Ga2BaH2 (space group P-3m1) was studied in r²SCAN, where its mean Bader effective charge Q_B of Ba equals 1.38 e, its mean Bader effective charge Q_B of Ga equals -0.13 e and its mean Bader effective charge Q_B of H equals -0.55 e.